Simulation summary

formula; symmetry; method; net moment [μB/atom]; measured
KV(HPO3)2; Cmc21; r²SCAN+U; 0.17; -
Sr5V3O12(O2); P63/m; DFT-r2SCAN; 0.05; -
triclinic V2P4S13; P-1; r²SCAN+rVV10; 0.00; -
tetragonal ZnMnGa4Se8; P-4; r²SCAN+rVV10; 0.00; -
CrAs; P63/mmc; DFT-r2SCAN; 0.00; CrAs (zincblende, F-43m): saturation moment per atom 1.5 μB (film, 300 K, epitaxial on GaAs(001), field in plane, SQUID magnetometry)
tetragonal Ag3Cu2F7; I4/mmm; DFT-r2SCAN; 0.00; -
rhombohedral La6BiO12; R-3; DFT-r2SCAN; 0.05; -
Sr2Ni(SeO3)3; P-1; r²SCAN+U; 0.00; -
orthorhombic Ca3Ni2O7; Cmc21; r²SCAN+U; 0.00; -
orthorhombic AgCrTiS4; I212121; DFT-r2SCAN; 0.00; -
tetragonal GdZnAsO; P4/nmm; DFT-r2SCAN; 0.00; -
Sr2NbVO6; I4/m; r²SCAN+U; 0.00; -